First-principles data

GGA-PBEsol predicts that Ir diffusion along the coincidence interface of Rh(111) with Ti-terminated TiN(111) (matched at 16:13 surface cells, rotated by 13.9°, TiN strained by -0.4% and -0.4%) (remark: the same calculation in r2SCAN missed its lab check; an idealized interface) has a relative stability of substitutional Ir (energy above the lowest-energy Ir state there) of 0.00 eV.